Au4P2S6 (space group P1, no. 1); optB86b-vdW; crystallographic density D_x: 6.65 g/cm3; signed distance to the hull of all other phases (positive above): 20 meV/atom
LaBiTe3 (space group R3m, no. 160); r2SCAN+rVV10; crystallographic density D_x: 6.56 g/cm3; signed distance to the hull of all other phases (positive above): 92 meV/atom; cohesive energy: 3.84 eV per atom
K2CoI3Br2 (space group P-4); r2SCAN+U; crystallographic density D_x: 3.21 g/cm3; signed distance to the hull of all other phases (positive above): 55 meV/atom
LuMg2In (space group P4/mmm, no. 123); r2SCAN; crystallographic density D_x: 6.05 g/cm3; signed distance to the hull of all other phases (positive above): 27 meV/atom; cohesive energy: 2.82 eV per atom; total density of states (TDOS) at E_F: 0.48 per eV per atom
LaTaO4 (space group I41/a); r2SCAN; crystallographic density D_x: 7.51 g/cm3; signed distance to the hull of all other phases (positive above): 13 meV/atom; cohesive energy: 7.38 eV per atom
EuRhSi (space group P4/nmm, no. 129); PBE; crystallographic density D_x: 7.66 g/cm3; signed distance to the hull of all other phases (positive above): -15 meV/atom; cohesive energy: 4.94 eV per atom; total density of states (TDOS) at E_F: 0.67 per eV per atom
Be28Al3C14N3 (space group Imm2, no. 44); r2SCAN; crystallographic density D_x: 2.60 g/cm3; signed distance to the hull of all other phases (positive above): 32 meV/atom; cohesive energy: 5.38 eV per atom
KLi3PbO4 (space group I4/m, no. 87); r2SCAN; crystallographic density D_x: 4.79 g/cm3; signed distance to the hull of all other phases (positive above): 31 meV/atom; cohesive energy: 3.83 eV per atom
LiCuI2 (space group P3m1, no. 156); r2SCAN+rVV10; crystallographic density D_x: 4.65 g/cm3; signed distance to the hull of all other phases (positive above): 28 meV/atom; cohesive energy: 2.91 eV per atom
CsCl-type NbRu; r2SCAN; crystallographic density D_x: 10.17 g/cm3; cohesive energy: 6.58 eV per atom; total density of states (TDOS) at E_F: 1.26 per eV per atom
fluorite-type zirconium dihydride; r2SCAN; crystallographic density D_x: 5.61 g/cm3; signed distance to the hull of all other phases (positive above): 10 meV/atom; total density of states (TDOS) at E_F: 0.51 per eV per atom [experiment: ZrH2 (I4/mmm): density 5.61 g/cm³ (298 K)]
Li3NdMg2Pt3 (space group Amm2, no. 38); r2SCAN; crystallographic density D_x: 8.28 g/cm3; total density of states (TDOS) at E_F: 0.359 per eV per atom